{"compound": "Al8AgNiIr2", "space_group": "C222", "method": "MACE-MPA-0 (machine-learned potential)", "E_f [eV/atom]": -0.44}
{"compound": "Ag2CuPb", "space_group": "P-6m2", "system": "at 4 GPa", "method": "DFT (PBEsol)", "density of states within about 0.2 eV of the Fermi energy [states/eV per atom]": 0.325}
{"compound": "ZrGeS3Se", "space_group": "P3m1", "method": "r2SCAN meta-GGA", "density of states within about 0.2 eV of the Fermi energy [states/eV per atom]": 0.069}
{"compound": "ZrS2", "space_group": "Pa-3", "method": "DFT-LDA", "relative energy E_rel (reference: Fm-3m structure) [meV per atom]": 14.19}
{"compound": "Ga3AlAs4", "space_group": "P3m1", "method": "MACE-MPA-0+D3(BJ) (machine-learned potential)", "minimum optical phonon frequency ω_min at the Γ point (imaginary modes negative) [cm^-1]": 50.17}
{"compound": "Ge4TeSe3", "space_group": "R3m", "method": "PET-OMAD-S (machine-learned potential)", "C44 [GPa]": 34.74, "Hill-averaged Poisson ratio": 0.245, "longitudinal sound velocity v_l (polycrystalline) [km/s]": 3.451, "speed of sound (shear waves, polycrystal) [km/s]": 2.007, "Debye temperature from elastic constants [K]": 231.4}
{"compound": "cubic MoCaO3", "system": "on the lattice of SrMoO3", "method": "DFT-LDA", "density of states within about 0.2 eV of the Fermi energy [states/eV per atom]": 0.356}
{"compound": "B2AlSb3", "space_group": "Imm2", "method": "r2SCAN meta-GGA", "K_0 [GPa]": 82}